Crystal & Symmetry & Method & Interband ε2 (0.5 eV) & Interband ε2 (0.75 eV) & Interband ε2 (1 eV) & Interband ε2 (1.25 eV) & Interband ε2 (1.5 eV) & Interband ε2 (2 eV) \\
\hline
Zr3Mo4 & I4/mmm & r2SCAN meta-GGA & 92 & 56 & 39 & 32 & 32 & 33 \\
rhodium platinum boride (RhPt$_{5}$B$_{3}$) & C2/m & r2SCAN meta-GGA & 16 & 14 & 23 & 27 & 23 & 14 \\